Simulation summary

Co substituting for Si at the (211) twin boundary in C11b MoSi2, substituting for Si 3.4 Å from the boundary plane, one solute atom per 0.85 nm²
functional: DFT (r2SCAN)
remark: not checked against measurements
segregation energy from a substitutional site in bulk MoSi2 (negative if bound): -0.15 eV

(MeCp)PtMe3 on the bare (111) face of Al, coverage 0.91 per nm², reacted: split into PtC3H9 (on Al) and C6H7 (on Al), 5 Pt-C bonds opened
functional: rev-vdW-DF2
remark: the same calculation in r2SCAN+rVV10 missed its lab check; other products may be lower
reactive adsorption energy from the gas (negative if exothermic): -2.17 eV

a 4-atom Al cluster on monolayer MoTe2, lowest form found, unreacted with the surface
functional: r²SCAN+rVV10 in VASP
remark: this method missed its lab check
binding energy per atom against free atoms (positive if bound): 2.15 eV

cation–anion codoped Pca2₁ Hf0.5Zr0.5O2 (La on 6.25% of cation sites, Cl on 3.12% of anion sites), stress-free, one quasi-random Hf15Zr15La2O62Cl2 cell
functional: r²SCAN+rVV10
mean Bader charge of La: 2.16 e
mean Bader charge of Hf: 2.72 e
mean Bader charge of Zr: 2.67 e
mean Bader charge of O: -1.35 e
mean Bader charge of Cl: -0.69 e

cubic diamond (C), C–Al defect pair (C_{i}–Al_{C}), charge -2, Cs symmetry, local vibrational mode: the 2nd highest of 5 found about its light atoms
functional: RPBE at r²SCAN's lattice
remark: the defect has a further local mode, which wasn't calculated
harmonic wavenumber: 1598 cm-1

aqueous cleavage of the Si-C bond of SiF3-CH2Cl (a cluster model of a low-k film, as made or after a plasma) by HF2⁻, 3 further explicit waters, etchant at 1 mol/L, associative path
functional: DLPNO-CCSD(T)/CBS//B3LYP-D4 plus ωB97M-V/SMD solvation
remark: this method missed its lab check; the change with temperature is unreliable
log10 of the Eyring rate per bond in s⁻¹ (80 °C, 1 mol/L of etchant): -1.1

clean β-Si3N4(0001) surface, N atom (in C6H18N3Ti; bonded to 2 C and Ti, and to Si of the surface; one of 2 alike) of reacted Ti(NMe2)4 (split into C6H18N3Ti (on N and Si) and C2H6N (on Si)), coverage 0.67 per nm²
functional: r²SCAN ΔSCF on r²SCAN+rVV10 geometries
remark: its lab check passed, but had no case like this; the surface is metastable, as it has a lower form; other products may be lower
core-level N 1s binding energy (from the vacuum level of the adsorbate-free surface, calibrated to one measured line): 404.47 eV
core-level N 1s binding-energy shift (relative to the substrate's own line): 1.83 eV
initial-state part of the N 1s shift (relative to the substrate's own line): 1.72 eV
final-state (screening) part of the N 1s shift (relative to the substrate's own line): 0.11 eV

glassy Zr2Al2O7, reaction Zr-O + H2 → Zr-H + H-O of one molecule with one Zr-O bond, at one 2.23 Å bond picked for a low transition state, with the attacked Zr bonded to 7 O, and the leaving O to 3 Zr at angles of 87° and 146° to the bond
functional: rev-vdW-DF2 on r²SCAN+rVV10 geometries
remark: the same calculation in r2SCAN+rVV10 missed its lab check on reaction energies; a learned potential made the glass; other bonds change too; the search is unsure in glasses with a metal
reaction energy (from the free gas and the empty glass, negative if favourable): 0.67 eV

amorphous In-Zn oxide (In:Zn = 1:5), O atom (neighbours Zn at 1.97 Å (which has 4 O), In at 2.07 Å (5 O), Zn at 2.08 Å (5 O)), defect-free, quenched sample 6
functional: HSE06 ΔSCF on r²SCAN geometries
remark: not checked against measurements; a learned potential made the glass
core-level O 1s binding-energy shift (relative to its element's mean in the defect-free film): -0.51 eV

an O vacancy in amorphous In-Ti oxide (In:Ti = 5:1), mean over 6 sites with 3 In around the O site
functional: hybrid DFT (HSE06)
remark: a learned potential made the glass; probably too shallow; leaves out levels buried in the valence band; some of its traps are shallow in r2SCAN, and may ionise in a larger cell
filled Kohn-Sham defect level relative to the conduction band minimum (charge 0): -1.41 eV

elementary step SiH2I2* → SiHI2* + H* on the Ni/Si-terminated NiSi(111) surface precovered by 0.6 iPr-dad nm⁻², 1.54 nm² cell, iPr-dad: 1,4-diisopropyl-1,4-diazabutadiene
functional: harmonic transition-state theory on optB88-vdW//rev-vdW-DF2
remark: the same calculation in rev-vdW-DF2 missed its lab check on clean surfaces' barriers; a lower path, on which other bonds change too, may exist; further bonds break past the saddle
log10 of the backward rate constant in s⁻¹ (300 °C, per site at unit coverages): 1.2
log10 of the reaction probability per collision from the gas (300 °C, if the layer doesn't block it): 0.0

a-In-Zn-O (cation ratio In:Zn = 2:1), O atom (bonded to 2 In and 2 Zn; 2.84 Å from the defect) at an O vacancy (charge +2; the missing O was bonded to 4 In and 1 Zn; nearest metals In at 2.3 Å, In at 2.3 Å, Zn at 2.4 Å, In at 2.4 Å and In at 2.5 Å)
functional: LAK on r²SCAN geometries
remark: such values missed their lab check; a learned potential made the glass
quadrupole coupling C_Q of ¹⁷O: 1.76 MHz